Computed values

According to MACE-MPA-0+D3(BJ) (machine-learned potential), a nanosheet of Sb4S3Te3 (Cm) (number of layers: 2) has a cleaving energy of 0.44 J/m^2.
According to PBE+D3(BJ), a sheet of 2H-TaS2 (P63/mmc) (3 layers) has a cleaving energy of 0.55 J/m^2.
According to PBE+D3(BJ), a sheet of Hf2TiS6 (C2/m) (2 layers) has a cleaving energy of 0.45 J/m^2.
At the PBE+D3(BJ) level, a nanosheet of CuSe (P4/nmm) (number of layers: 3) shows a cleaving energy of 0.76 J/m^2.
At the PBE+D3(BJ) level, a nanosheet of InSbSeTe2 (R3m) (number of layers: 3) shows a cleaving energy of 0.43 J/m^2.
At the rev-vdW-DF2 level, a sheet of Sn3GeO4 (I4mm) (2 layers) shows a cleaving energy of 0.43 J/m^2.
According to PBE+D3(BJ), a nanosheet of 1T-PtSe2 (number of layers: 3) has a cleaving energy of 0.74 J/m^2.
According to DFT (LDA), a nanosheet of CdI2-type MgI2 (number of layers: 4) has a cleaving energy of 0.12 J/m^2.
At the PBE+D3(BJ) level, a nanosheet of InGa3Se4 (P2_1/m) (1-layer-thick film) shows a cleaving energy of 0.30 J/m^2.
According to r2SCAN+D3(BJ), a nanosheet of W2Se3Te (C2/m) (1-layer-thick film) has a cleaving energy of 0.44 J/m^2.
According to PBE+D3(BJ), a nanosheet of Sb2S3 (R-3m) (number of layers: 3) has a cleaving energy of 0.35 J/m^2.
At the DFT (LDA) level, a sheet of SnSSe (Pm) (1 layer) shows a cleaving energy of 0.20 J/m^2.
At the PET-OMat-S+D3(BJ) (machine-learned potential) level, a nanosheet of BiSbSeTe2 (C2/m) (number of layers: 2) shows a cleaving energy of 0.40 J/m^2.
According to rev-vdW-DF2, a nanosheet of GeSb2Te4 (R3m) (1-layer-thick film) has a cleaving energy of 0.39 J/m^2.
According to PBEsol+D3(BJ), a nanosheet of Sn2S3Se (Pm) (number of layers: 2) (remark: doubtful: it includes the strain energy of another functional's geometry) has a cleaving energy of 0.64 J/m^2.
According to DFT (LDA), a sheet of BiSbSe2Te (P2/m) (2 layers) has a cleaving energy of 0.30 J/m^2.
At the PBE+D3(BJ) level, a sheet of TaMoSe4 (Cm) (1 layer) shows a cleaving energy of 0.62 J/m^2.
According to PBE+D3(BJ), a nanosheet of As2Se3 (C2/m) (number of layers: 3) has a cleaving energy of 0.54 J/m^2.
At the DFT (LDA) level, a nanosheet of SnBiSbSe4 (R3m) (1-layer-thick film) shows a cleaving energy of 0.28 J/m^2.
According to PBE+D3(BJ), a nanosheet of CdCl2 (P-4m2) (1-layer-thick film) has a cleaving energy of 0.18 J/m^2.
At the r2SCAN+D3(BJ) level, a sheet of 24H-CdI2 (P3m1) (1 layer) shows a cleaving energy of 0.19 J/m^2.
According to PBE+D3(BJ), a sheet of MgSbSe3 (R-3) (2 layers) has a cleaving energy of 0.37 J/m^2.
According to DFT (LDA), a nanosheet of MoSeTe (P6_3mc) (number of layers: 3) has a cleaving energy of 0.30 J/m^2.
At the PBE+D3(BJ) level, a sheet of CdCl2-type CdBr2 (R-3m) (1 layer) shows a cleaving energy of 0.20 J/m^2.